Calculated properties

When Ru on Al's site in wurtzite AlN [P63mc] (charge -1, spin 1, about C3v symmetry, nucleus: Ru with 4 N at 2.11 to 2.13 Å, part of the defect and with the most spin) is calculated with r²SCAN on HSE06 geometries (remark: transition-metal guests' couplings missed their lab check; the ground state is unsure; the orbital term is left out, and may be large), the isotropic HFCC of ¹⁰¹Ru is 67.8 MHz and the ¹⁰¹Ru anisotropic hyperfine constant b (A∥ = a + 2b) is 27.4 MHz.
When Ru on a lattice site in diamond (C) (charge +1, spin 1/2, about D2d symmetry, nucleus: Ru with 12 C at 1.82 to 2.58 Å, part of the defect and with the most spin) is calculated with r²SCAN on HSE06 geometries (remark: transition-metal guests' couplings missed their lab check; not a gapped ground state in this method; the orbital term is left out, and may be large), the isotropic HFCC of ¹⁰¹Ru is 12.0 MHz and the ¹⁰¹Ru anisotropic hyperfine constant b (A∥ = a + 2b) is -17.5 MHz.